Computed values

K2Al2Se3S (P1) by PET-MAD-S 1.6 (machine-learned potential) => shear modulus (VRH average) 6.82 GPa, isotropic Young's modulus in the Voigt–Reuss–Hill (VRH) scheme 17.71 GPa, highest Gamma-point phonon wavenumber of the calculated cell 485.2 1/cm, ΔE_mix vs. C2 KAlS2 and C2 KAlSe2 3.691 meV/atom, Poisson's ratio (Voigt–Reuss–Hill average) 0.298, longitudinal sound speed in the polycrystalline material 3.083 km/s
ZrAuAl (No. 216) by PET-MAD-S 1.6 (machine-learned potential) => shear modulus (VRH average) 37.68 GPa, isotropic Young's modulus in the Voigt–Reuss–Hill (VRH) scheme 102.8 GPa, c11 167.6 GPa, c12 105.4 GPa, c44 42.85 GPa, Poisson's ratio (Voigt–Reuss–Hill average) 0.364
CdHg3ZnSe5 (No. 44) by Stillinger-Weber (force field) => shear modulus (VRH average) 22.18 GPa, isotropic Young's modulus in the Voigt–Reuss–Hill (VRH) scheme 58.58 GPa, Poisson's ratio (Voigt–Reuss–Hill average) 0.321, longitudinal sound speed in the polycrystalline material 3.404 km/s, transverse elastic wave velocity in the polycrystal 1.749 km/s, ΘD (elastic) 194.6 K
AgHgInSe3 (No. 8) by DFT-PBEsol => shear modulus (VRH average) 14.06 GPa, isotropic Young's modulus in the Voigt–Reuss–Hill (VRH) scheme 38.75 GPa, Poisson's ratio (Voigt–Reuss–Hill average) 0.378, longitudinal sound speed in the polycrystalline material 3.300 km/s, transverse elastic wave velocity in the polycrystal 1.464 km/s, ΘD (elastic) 162.3 K
Cs2NaAsBr2Cl4 (I4/mmm) by MACE-MPA-0 (machine-learned potential) => shear modulus (VRH average) 9.85 GPa, isotropic Young's modulus in the Voigt–Reuss–Hill (VRH) scheme 24.45 GPa, highest Gamma-point phonon wavenumber of the calculated cell 231.3 1/cm, Poisson's ratio (Voigt–Reuss–Hill average) 0.242, longitudinal sound speed in the polycrystalline material 2.912 km/s, transverse elastic wave velocity in the polycrystal 1.700 km/s
BaNi2Si (No. 59) by PET-OMat-S (machine-learned potential) => shear modulus (VRH average) 27.11 GPa, isotropic Young's modulus in the Voigt–Reuss–Hill (VRH) scheme 70.89 GPa, Poisson's ratio (Voigt–Reuss–Hill average) 0.307, longitudinal sound speed in the polycrystalline material 4.090 km/s, transverse elastic wave velocity in the polycrystal 2.157 km/s, ΘD (elastic) 263.9 K
rock-salt InN (Fm-3m) by DFT (r2SCAN) => shear modulus (VRH average) 109.4 GPa, isotropic Young's modulus in the Voigt–Reuss–Hill (VRH) scheme 274.4 GPa, c11 293.5 GPa, c12 132.2 GPa, c44 134.2 GPa, highest Gamma-point phonon wavenumber of the calculated cell 501.6 1/cm
ZrTi3S8 (No. 166) by GFN1-xTB (tight binding) => shear modulus (VRH average) 16.36 GPa, isotropic Young's modulus in the Voigt–Reuss–Hill (VRH) scheme 41.35 GPa, highest Gamma-point phonon wavenumber of the calculated cell 342.9 1/cm, Poisson's ratio (Voigt–Reuss–Hill average) 0.264, longitudinal sound speed in the polycrystalline material 3.839 km/s, transverse elastic wave velocity in the polycrystal 2.176 km/s
Fe2Bi2O7 (C2/m) by DFT (r2SCAN) (remark: doubtful) => shear modulus (VRH average) 32.30 GPa, isotropic Young's modulus in the Voigt–Reuss–Hill (VRH) scheme 81.26 GPa, Poisson's ratio (Voigt–Reuss–Hill average) 0.258, longitudinal sound speed in the polycrystalline material 3.926 km/s, transverse elastic wave velocity in the polycrystal 2.242 km/s, ΘD (elastic) 300.3 K
cubic sodium sulfide by DFT (LDA) => shear modulus (VRH average) 20.15 GPa, isotropic Young's modulus in the Voigt–Reuss–Hill (VRH) scheme 50.40 GPa, c11 61.05 GPa, c12 20.02 GPa, c44 19.91 GPa; vs lab value: C11 = 81.4 GPa (antifluorite), C12 = 33.4 GPa (antifluorite), C44 = 21.3 GPa (antifluorite)
Sc2Te3 (scandium(III) telluride) (No. 71) by DFT-PBEsol => shear modulus (VRH average) 26.06 GPa, isotropic Young's modulus in the Voigt–Reuss–Hill (VRH) scheme 62.52 GPa, Poisson's ratio (Voigt–Reuss–Hill average) 0.200, longitudinal sound speed in the polycrystalline material 3.569 km/s, transverse elastic wave velocity in the polycrystal 2.187 km/s, ΘD (elastic) 234.4 K
BaRa3Pd2O6 (C2) by PET-MAD-S 1.6 (machine-learned potential) => shear modulus (VRH average) 41.61 GPa, isotropic Young's modulus in the Voigt–Reuss–Hill (VRH) scheme 107.7 GPa, highest Gamma-point phonon wavenumber of the calculated cell 524.5 1/cm, Poisson's ratio (Voigt–Reuss–Hill average) 0.294, longitudinal sound speed in the polycrystalline material 4.102 km/s, transverse elastic wave velocity in the polycrystal 2.217 km/s
Y3InN (No. 221) by PET-OMat-S (machine-learned potential) => shear modulus (VRH average) 65.95 GPa, isotropic Young's modulus in the Voigt–Reuss–Hill (VRH) scheme 157.4 GPa, c11 174.3 GPa, c12 41.42 GPa, c44 65.63 GPa, Poisson's ratio (Voigt–Reuss–Hill average) 0.194
CdBi2Te2Se2 (No. 5) by DFT (LDA) => shear modulus (VRH average) 14.78 GPa, isotropic Young's modulus in the Voigt–Reuss–Hill (VRH) scheme 39.30 GPa, Poisson's ratio (Voigt–Reuss–Hill average) 0.330, longitudinal sound speed in the polycrystalline material 2.782 km/s, transverse elastic wave velocity in the polycrystal 1.402 km/s, ΘD (elastic) 151.0 K
Cs2SrCdBi2 (No. 115) by DFT-PBEsol => shear modulus (VRH average) 8.49 GPa, isotropic Young's modulus in the Voigt–Reuss–Hill (VRH) scheme 21.83 GPa, c11 32.97 GPa, c12 10.81 GPa, c13 10.52 GPa
Sn3Si4 (No. 166) by PET-MAD-S 1.6 (machine-learned potential) => shear modulus (VRH average) 32.33 GPa, isotropic Young's modulus in the Voigt–Reuss–Hill (VRH) scheme 82.51 GPa, c11 109.7 GPa, c12 41.29 GPa, c13 32.93 GPa, c33 119.5 GPa
Ti4AuSiC2 (No. 187) by PET-MAD-S 1.6 (machine-learned potential) => shear modulus (VRH average) 83.25 GPa, isotropic Young's modulus in the Voigt–Reuss–Hill (VRH) scheme 211.1 GPa, c11 249.8 GPa, c12 77.19 GPa, c13 112.4 GPa, c33 266.4 GPa
Ta5Mo (Cmmm) by MACE-MPA-0 (machine-learned potential) => shear modulus (VRH average) 45.98 GPa, isotropic Young's modulus in the Voigt–Reuss–Hill (VRH) scheme 129.0 GPa, highest Gamma-point phonon wavenumber of the calculated cell 170.7 1/cm, Poisson's ratio (Voigt–Reuss–Hill average) 0.403, longitudinal sound speed in the polycrystalline material 4.253 km/s, transverse elastic wave velocity in the polycrystal 1.716 km/s
MnGaAl2 (No. 139) by PET-OMat-S (machine-learned potential) => shear modulus (VRH average) 68.95 GPa, isotropic Young's modulus in the Voigt–Reuss–Hill (VRH) scheme 170.4 GPa, c11 206.7 GPa, c12 91.22 GPa, c13 36.93 GPa, c33 226.7 GPa
NbZrMo4 (No. 216) by MACE-MPA-0 (machine-learned potential) => shear modulus (VRH average) 69.93 GPa, isotropic Young's modulus in the Voigt–Reuss–Hill (VRH) scheme 187.2 GPa, c11 260.4 GPa, c12 159.7 GPa, c44 87.15 GPa, Poisson's ratio (Voigt–Reuss–Hill average) 0.339
Zr8LiPdAg2 (No. 139) by PET-OMat-S (machine-learned potential) => shear modulus (VRH average) 35.25 GPa, isotropic Young's modulus in the Voigt–Reuss–Hill (VRH) scheme 93.41 GPa, highest Gamma-point phonon wavenumber of the calculated cell 379.4 1/cm, ΔE_mix vs. P4/mmm Zr4PdAg and P4/mmm Zr4LiAg -8.846 meV/atom, Poisson's ratio (Voigt–Reuss–Hill average) 0.325, longitudinal sound speed in the polycrystalline material 4.408 km/s
AlPSiSe (P3m1) by MACE-MPA-0+D3(BJ) (machine-learned potential) => shear modulus (VRH average) 27.80 GPa, isotropic Young's modulus in the Voigt–Reuss–Hill (VRH) scheme 69.97 GPa, c11 124.2 GPa, c12 38.04 GPa, c13 18.55 GPa, c33 64.67 GPa
NaAlSe2 (No. 166) by MACE-MPA-0 (machine-learned potential) => shear modulus (VRH average) 28.53 GPa, isotropic Young's modulus in the Voigt–Reuss–Hill (VRH) scheme 71.48 GPa, c11 102.3 GPa, c12 33.64 GPa, c13 20.78 GPa, c33 83.31 GPa
CdCu4 (I4/m) by PET-OMAD-S (machine-learned potential) => shear modulus (VRH average) 36.02 GPa, isotropic Young's modulus in the Voigt–Reuss–Hill (VRH) scheme 99.05 GPa, c11 174.3 GPa, c12 95.80 GPa, c13 124.8 GPa, c33 147.6 GPa